Computed values

* aluminum antimonide (AlSb), (11-20) slab, roughly 11 angstroms thick: LAK valence band maximum below the vacuum level 5.16 eV
* ThHfSi2O8 in I-4m2, tetragonal, (100) surface plane, 10.3 Å thick layer: DFT-r2SCAN valence band maximum below the vacuum level 7.28 eV
* chalcopyrite MgSnAs2 in I-42d, (110) surface, 4.3 Å film: HSE06@PBE valence band maximum below the vacuum level 5.84 eV
* Pb3MgI8 in P2/m, monoclinic, atomically thin sheet, 1 monolayer: revPBE+D3(BJ) valence band maximum below the vacuum level 5.97 eV